Calculated properties

When In on the Pb site (In_Pb) (site 1 of 2) in NaScPb₂O₆ (R3, No. 146) (on 1 of 6 sublattice sites) is calculated with TASK, the total spin moment m_s of the cell is 1 μB and the largest atomic spin magnetic moment is 0.285 μB.
When Zn on the In site (Zn_In) in Na₅InS₄ (P2₁/m, No. 11) (on 1 of 4 sublattice sites) is calculated with r²SCAN, the total spin moment m_s of the cell is 1 μB and the largest atomic spin magnetic moment is 0.269 μB.